DFT results

1. W2CoAg (space group Pmm2, No. 25): r2SCAN-L (remark: doubtful: it includes the strain energy of another functional's geometry) energy of formation 0.58 eV per atom
2. NiCu3InBi (space group P3m1, No. 156): DFT-r2SCAN energy of formation 0.15 eV per atom
3. GeSn6C (space group Amm2, No. 38): DFT-PBEsol energy of formation 0.42 eV per atom
4. ordered Sn0.5Ge0.5Sc2Se4 (space group R3m, No. 160): PET-MAD-S 1.6 (machine-learned potential) energy of formation -1.40 eV per atom
5. Mg8Ag6AlIn (space group I4/mmm): DFT-r2SCAN energy of formation -0.16 eV per atom
6. Ru6Al4CuNi (space group P3m1, No. 156): DFT-HSE06 (remark: doubtful: it includes the strain energy of another functional's geometry) energy of formation -0.05 eV per atom
7. HgMnF6 (space group C2/m, No. 12): r2SCAN+rVV10 energy of formation -2.28 eV per atom
8. Ba4Ga3Si (space group Pmm2, No. 25): MACE-MPA-0 (machine-learned potential) energy of formation -0.38 eV per atom
9. TlHBr2 (space group I4/mcm): WC energy of formation -0.78 eV per atom
10. FeGaAl (space group P42/mmc, No. 131): DFT-PBEsol (remark: not the ground state) energy of formation -0.26 eV per atom
11. Rb2MgGeS4 (space group I-42m, No. 121): DFT-HSE06 energy of formation -1.11 eV per atom
12. Hf2Si (space group I4/mcm, No. 140): DFT-HSE06 energy of formation -0.82 eV per atom [expt.: formation enthalpy = -190 kJ/mol (298 K)]